Simulation summary

We ran optB88-vdW on the (11-20) face of BaRh2In in R-3m (11.5 Å thick layer) (remark: doubtful: it includes the strain energy of another functional's geometry) and found that its surface energy is 1.0 J/m².
When the (11-20) face of In4GaAs3Sb2 in R3m (8.7 Å thick layer) is calculated with r2SCAN+rVV10+SOC (remark: doubtful: it includes the strain energy of another functional's geometry), the surface energy is 0.5 J/m².